{"formula": "clean tungsten (110) surface", "case": "reaction HfCp(OMe)3 → Hf(C5H5)(OMe)2* + OMe* (HfCp(OMe)3 = (cyclopentadienyl)trimethoxohafnium) at a full inhibitor layer of bis(dimethylamino)dimethylsilane (bound by SiMe2(NMe2)2 → SiC4H12N* + C2H6N*; 1.3 per nm²), cell footprint 1.48 nm²", "xc": "r2SCAN+rVV10", "remark": "a spectator ligand has slipped on or left its metal; an unconfirmed saddle; the inhibitors move aside, over an unknown barrier", "TS bond length of the reacting Hf–O pair [Å]": 3.07, "TS bond length of the reacting Hf–W pair [Å]": 3.06, "TS bond length of the reacting O–W pair [Å]": 2.10}